{"formula": "extra Ti atom in porous OSG (SiCOH) with CH3:Si = 2:3", "case": "charge +1, mean over cells", "xc": "DD-PBE0 on r²SCAN geometries", "remark": "not checked against measurements; the glass is a bond-switching model; a lower path may be missing; an electronic state is unsure", "effective migration barrier over 10 Å, measured from the lowest site [eV]": 1.71}
{"formula": "extra germanium atom in CH₂-bridged organosilicate glass (SiCOH) with a CH₂ bridge fraction of 0.25", "case": "charge 0, mean over cells", "xc": "PBEsol on r²SCAN geometries", "remark": "not checked against measurements; the glass is a bond-switching model", "effective migration barrier over 10 Å, measured from the lowest site [eV]": 2.33}
{"formula": "interstitial Mg in amorphous Y₂O₃", "case": "charge +2, mean over cells", "xc": "r²SCAN+rVV10 on r²SCAN geometries", "remark": "not checked against measurements; a learned potential made the glass", "effective migration barrier over 10 Å, measured from the lowest site [eV]": 3.19}
{"formula": "single extra Co atom in B- and P-containing silicate glass (BPSG) with 3 B and 2 P per 14 Si", "case": "charge 0, mean over cells", "xc": "r2SCAN", "remark": "not checked against measurements; the glass is a bond-switching model", "effective migration barrier over 10 Å, measured from the lowest site [eV]": 2.13}
{"formula": "interstitial Ni in amorphous As₂Se₃", "case": "charge 0, mean over cells", "xc": "r2SCAN", "remark": "not checked against measurements; a learned potential made the glass; the guest binds to a flaw of the glass in some cells", "effective migration barrier over 10 Å, measured from the lowest site [eV]": 1.34}
{"formula": "an extra Ru atom in amorphous Sc2O3", "case": "charge +2, mean over cells", "xc": "HSE06 on r²SCAN geometries", "remark": "not checked against measurements; a learned potential made the glass; an electronic state is unsure; a lower path may be missing; the glass settles at the lowest site, which raises the barrier", "effective migration barrier over 10 Å, measured from the lowest site [eV]": 3.13}
{"formula": "interstitial Co in amorphous GeSe", "case": "charge 0, mean over cells", "xc": "PBEsol on r²SCAN geometries", "remark": "not checked against measurements; a learned potential made the glass; an electronic state is unsure; a lower path may be missing", "effective migration barrier over 10 Å, measured from the lowest site [eV]": 1.69}
{"formula": "interstitial Mo atom in a-SiOₓ (x = 1.5)", "case": "charge 0, mean over cells", "xc": "HSE06 on r²SCAN geometries", "remark": "not checked against measurements; the glass is a bond-switching model; an electronic state is unsure", "effective migration barrier over 10 Å, measured from the lowest site [eV]": 3.70}